- Si3 Sr2 Zn6 (space group P6̄2m): r²SCAN states at the Fermi level 0.19 per eV per atom
- Ag1 Cu4 Dy1 (space group F4̄3m): r²SCAN states at the Fermi level 0.55 per eV per atom
- Mg6Pd2Au (space group P-3m1): r²SCAN states at the Fermi level 0.33 per eV per atom
- Mn1 Pa1 Rb1 S3 (space group Cmcm): r2SCAN+rVV10 states at the Fermi level 0.11 per eV per atom
- La4ScPd15 (space group P4/mmm): r²SCAN states at the Fermi level 0.25 per eV per atom
- Fe1 Hf1 Mg1 Sc1 (space group P4mm): r²SCAN states at the Fermi level 0.44 per eV per atom
- Ca1 Fe1 Si3 (space group I4mm): r²SCAN states at the Fermi level 0.50 per eV per atom
- As3 Fe2 S1 (space group Pm): r²SCAN states at the Fermi level 0.19 per eV per atom
- Mg6 Pd1 Pt1 (space group R3̄m): r²SCAN states at the Fermi level 0.34 per eV per atom
- inverse perovskite Nd₃PbN: r2SCAN+rVV10 states at the Fermi level 0.58 per eV per atom
- Ba2ScP2 (space group Ibam): r2SCAN+rVV10 states at the Fermi level 0.69 per eV per atom
- Ca1 Ga11 Pd1 (space group C2/m): r²SCAN states at the Fermi level 0.31 per eV per atom
- Ca4 Rh1 (space group Pm3̄m): r²SCAN states at the Fermi level 0.74 per eV per atom
- Ir1 S5 Y6 (space group C2/m): r²SCAN states at the Fermi level 0.60 per eV per atom
- Nb1 Ni14 V1 (space group P4/mmm): r²SCAN states at the Fermi level 0.86 per eV per atom
- Hf4 N4 Ti1 (space group I4/m): r²SCAN states at the Fermi level 0.40 per eV per atom
- La1 Mn4 Si2 (space group Cmmm): r²SCAN states at the Fermi level 0.53 per eV per atom
- O15 Sr3 Ta5 (space group P4/mbm): r²SCAN states at the Fermi level 0.11 per eV per atom
- Cr2 Hf1 K3 Se6 (space group C2/m): r2SCAN+rVV10 states at the Fermi level 0.48 per eV per atom
- Cu1 Rh3 Sr2 (space group R3̄m): r²SCAN states at the Fermi level 0.60 per eV per atom
- Ag5 Eu1 (space group P6/mmm): r²SCAN states at the Fermi level 0.48 per eV per atom
- Ca1 Mn1 Pd6 (space group P4/mmm): r²SCAN states at the Fermi level 0.77 per eV per atom
- Ca2 Ni6 P3 (space group P6̄2m): r²SCAN states at the Fermi level 0.40 per eV per atom
- Ga8 Mg1 Zn2 (space group C2/m): r²SCAN states at the Fermi level 0.34 per eV per atom
- corundum-type Tl₂O₃: r²SCAN states at the Fermi level 0.045 per eV per atom
- Ca4Ag5Sn3 (space group Cm): r²SCAN states at the Fermi level 0.31 per eV per atom
- ZrMnP (space group P21/m): r²SCAN states at the Fermi level 0.46 per eV per atom
- Mo5 Ti2 V1 (space group I4/mmm): r²SCAN states at the Fermi level 1.09 per eV per atom
- Ga1 Nb1 S2 (space group P6̄m2): r²SCAN states at the Fermi level 0.11 per eV per atom
- Ce1 S3 Sc1 (space group Cmcm): r²SCAN states at the Fermi level 0.093 per eV per atom
- Nb1 Ni9 Y2 (space group P4/mmm): r²SCAN states at the Fermi level 0.23 per eV per atom
- Bi3 Sc10 Te3 (space group P6̄2m): r²SCAN states at the Fermi level 0.50 per eV per atom